Computed values

We ran DSH on Cd4MgS4Se (space group R3m, #160) and found that its theoretical smallest direct gap is 2.376 eV.

We ran TASK on Ca3S2Te (space group P-3m1, #164) (-2.25% biaxial strain in the (0001) plane) and found that its theoretical smallest direct gap is 3.044 eV.

When 1T-SnSe2 (+4.5% uniaxial strain along [11-20], other dimensions held) is calculated with r2SCAN+D3(BJ), the theoretical smallest direct gap is 1.093 eV. When unstrained SnSe2 (CdI2 type (C6), P-3m1) is measured, the smallest direct gap is 1.62 eV (direct transition, optical absorption).

When the rubidium zinc tin telluride Rb2ZnSnTe4 (space group I-42m, #121) is calculated with HSE, the theoretical smallest direct gap is 1.909 eV.

When the tin lead silicide SnPbSi6 (space group P-42m, #111) is calculated with HLE17, the theoretical smallest direct gap is 0.496 eV.

When the silver titanium sulfide Ag4TiS4 (space group I-42m, #121) is calculated with HSE, the theoretical smallest direct gap is 2.700 eV.

We ran r²SCAN on AuCuHgSiS4 (space group I-4) and found that its theoretical smallest direct gap is 0.344 eV.

We ran HSE on SnSb2Te4 (space group R-3m) (-1.2% biaxial strain in the (0001) plane) and found that its theoretical smallest direct gap is 0.576 eV.